First-principles data

LDA + Kubo-Greenwood on PBEsol geometries gives amorphous Ti60W15N25 (melt-quenched, atoms at rest) (remark: the same calculation in r2SCAN missed its lab check on glasses; a learned potential made the glass) a residual resistivity of 179 μΩ-cm. DD-PBE0 on HSE06 geometries predicts that a tin substitutional on magnesium (Sn_Mg) in periclase (MgO) (charge +1, spin 1/2, about Oh symmetry, nucleus: Sn with 6 O at 2.18 Å, part of the defect and with the most spin) (remark: this charge is never the stable one) has a site spin magnetisation (Voronoi-cell integration) of 0.340 electrons. HSE06 ΔSCF on r²SCAN geometries gives a substitutional tin impurity complexed with a substitutional platinum impurity (Sn_Si–Pt_Si) in diamond cubic Si in Fd3̄m, no. 227 (charge 0, atom: Si with 3 Si at 2.32 to 2.36 Å and 1 Pt at 2.33 Å, 2.3 Å from the defect) (remark: such values missed their lab check; the ground state's spin is unsure; one k-point can split like atoms by about 0.3 eV; the frozen core may make Si's shifts 10 to 20% too large) a Si 2p binding energy shift with respect to the pristine bulk of -0.65 eV. RPBE + transition-state theory with r²SCAN vibrations gives a nickel self-interstitial (Niᵢ) in orthorhombic Ni₂Si in Pnma, no. 62 (remark: the same calculation in r2SCAN missed its lab check on diffusion in compounds) a lg D of the migrating defect in the [001] direction (c axis), D in cm² s⁻¹, 300 °C of -4.0. HSE06-D3(BJ)//r²SCAN+rVV10 gives the reaction Mg(C5H5)2(g) → MgC5H5* + C5H5* (dissociative adsorption; MgC5H5 goes to the Ga atom and C5H5 to the N atom) at two top atoms that face each other across a trough (bare Ga and bare N) on clean GaN (112̄0) facet (1.14 nm² cell) (remark: not checked against measurements) a pre-reaction adsorption energy, negative when bound of -2.11 eV. RPBE//rev-vdW-DF2 predicts that Ta(CH₃OH)(CH₃O)₃N* → Ta(CH₃O)₃N* + CH₃OH* on TaN(101̄1) (ε phase, N-term.) (remark: this method puts whole depositions too far uphill) has a surface reaction energy ΔE, each adsorbate in its own cell of -0.84 eV. binary-encounter-Bethe (BEB) theory on G0W0 levels//ωB97X-D3(BJ) predicts that gaseous WF5(NHtBu) (name: (tert-butylamido)pentafluorotungsten) (remark: not checked against measurements) has a total EI cross section (100 eV) of 22.7 Å², a total EI cross section (200 eV) of 19.5 Å², a total EI cross section (500 eV) of 12.3 Å² and a total EI cross section (1000 eV) of 7.65 Å². GGA-PBEsol predicts that Mo substituting for Al at the (211) twin boundary in θ-CuAl2 (one solute atom per 0.74 nm²) (remark: not checked against measurements) has a Rice-Wang ΔW_sep per solute, most favorable free-surface site on either side of the fracture (< 0 embrittling) of 0.68 eV.